Al₂As₄W (space group Cm) | r2SCAN+rVV10 | crystal density 6.31 g/cc | formation energy with respect to competing phases 103 meV/atom | E_coh 4.30 eV/atom | Fermi-level density of states 0.16 per eV per atom
MgAl2SiO6 (space group R-3m) | DFT (r2SCAN) | crystal density 3.20 g/cc | formation energy with respect to competing phases 297 meV/atom | E_coh 5.95 eV/atom
Al₂GeSe₆Zn (space group P1) | r2SCAN+rVV10 | crystal density 4.49 g/cc | formation energy with respect to competing phases 10 meV/atom | E_coh 3.71 eV/atom
AlMo₃O₆ (space group R32) | DFT (r2SCAN) | crystal density 6.43 g/cc | formation energy with respect to competing phases 120 meV/atom | E_coh 5.88 eV/atom
Ir4Ge3 (space group I-43d) | DFT (r2SCAN) | crystal density 13.96 g/cc | formation energy with respect to competing phases 485 meV/atom | E_coh 5.54 eV/atom | Fermi-level density of states 0.70 per eV per atom
O₇Y₂Zr₂ (space group P1̄) | DFT (r2SCAN) | crystal density 5.42 g/cc | formation energy with respect to competing phases 47 meV/atom | E_coh 7.38 eV/atom
NbRuIn2Sn3 (space group Cmce) | DFT (r2SCAN) | crystal density 8.31 g/cc | formation energy with respect to competing phases 147 meV/atom | E_coh 3.93 eV/atom | Fermi-level density of states 0.49 per eV per atom
Nb₃O₆Ti (space group R3̄) | r2SCAN+U+rVV10 | crystal density 5.40 g/cc | formation energy with respect to competing phases -38 meV/atom